Within HSE06, a complex of interstitial nitrogen and a substitutional sulfur impurity at the carbon site in 4H-SiC (C_h site, net magnetic moment 1 μB at q = 0 and 0 μB at q = -1, not the lowest-energy form but a metastable one at q = 0) (remark: one charge is never the lowest (negative U)) is found to have a ΔQ in the one-dimensional configuration coordinate diagram (0/-1) of 1.16 amu^½ Å and a largest atom displacement on changing charge state, 0/-1 of 0.09 Å.